Computed values

With HSE12s, we obtain for a thin (0001)-oriented layer of MoRu2 (about 13 Å thick, with iron in place of the outermost ruthenium) a magnetic moment per atom of 1.13 μB per atom.
With r2SCAN meta-GGA, we obtain for HfTi5CuTe2 in Amm2 a theoretical density of 7.465 g cm⁻³, a ⟨d_NN⟩ of 2.665 Å, a length of lattice vector a of 3.629 Å, a unit cell dimension b of 12.47 Å, a c-axis lattice parameter of 7.240 Å and an average distance d_avg from Hf to the 11 nearest atoms of 2.951 Å.
With r2SCAN meta-GGA, we obtain for Zn substituting for Si in Y2Pd5Si2 in P4/mmm (1 in 8) an electronic density of states near the Fermi level (within about 0.4 eV) of 0.354 states/eV per atom.
With MGGAC, we obtain for Ba4Pd4Li3AgZn4 in R3m an electronic density of states near the Fermi level (within about 0.4 eV) of 0.530 states/eV per atom.
With r2SCAN+D3(BJ)-ATM+SOC, we obtain for Zr substituting for Ti in Ti2MoSb in P4/mmm (1 in 16) an electronic density of states near the Fermi level (within about 0.4 eV) of 0.651 states/eV per atom.
With mBEEF, we obtain for O-site F (F_O) in GeCu2O4 in C2/c (substitution level 1/16) (remark: doubtful: it includes the strain energy of another functional's geometry) a substitution energy E_sub of -0.28 eV.
With HSE06 hybrid DFT, we obtain for an In4GaP4Sb(100) slab in Imm2 (film 8.4 angstroms in thickness) (remark: doubtful: it includes the strain energy of another functional's geometry) a surface energy σ of 0.57 J/m2.
Calculations on the neutral B vacancy (V_B) in BaPd4B in Pnma (24 atoms/cell) with GGA-PBEsol yield an electronic density of states near the Fermi level (within about 0.4 eV) of 0.372 states/eV per atom.
Calculations on Cr substituting for Cu in TiCu2Al in Fm-3m (1 in 16) with r2SCAN meta-GGA yield a length of lattice vector a of 5.981 Å, an average distance from the dopant site to its 8 nearest neighbors of 2.567 Å and a change in average atomic volume of 0.051 %.
Calculations on an In3Al2P4As(100) slab in C2 (film 13.6 angstroms in thickness) with r2SCAN meta-GGA yield an ionisation energy of 4.70 eV.
With DFT-LDA, we obtain for Ga2Te3Se2 in C2/m an average electron effective mass of 0.30 mₑ.
Calculations on a neutral W-on-V antisite in Nb2VWC3 in R3m (28-atom cell) with GGA-PBEsol yield an electronic density of states near the Fermi level (within about 0.4 eV) of 0.391 states/eV per atom.